DFT results

1. Ge(111) with a monolayer of H (one on each outermost Ge atom), etch step (*Ge)SiH2F + HF(g) + H2O(g) → *GeH + H2O(g) + SiH2F2(g) (HF breaking the last Si-Ge back bond, with H2O as the proton's relay), 1.25 nm² cell: r²SCAN+rVV10 bond length d_Ge–H in the product for the bond formed in the reaction 1.54 Å